AgMg23Mo7ReN32 [P1] was studied in r²SCANh, where its theoretical band gap equals 2.83 eV.

Within r²SCAN+rVV10, the yttrium magnesium hafnium telluride Y2MgHfTe6 [P-31m] is found to have a theoretical least direct gap of 1.49 eV.

Within r2SCAN meta-GGA, the iridium silicide Ir5Si4 [P2/m] is found to have a volume of 15.0 Å³ per atom.

the scandium vanadium carbide Sc3V6C8 [P31m] was studied in r2SCAN meta-GGA, where its volume equals 10.5 Å³ per atom.